crystal & space group & theory & magnitude of C_Q(Ga) [MHz] & highest ν_NQR(Ga) [MHz] & V_zz(Sn) [×10²¹ V/m²] & EFG asymmetry parameter η at the Sn site \\
\hline
Au3InGaSn intermetallic & P21/m, #11 & r²SCAN & 12.6 & 6.77 & 0.93 & 0.76 \\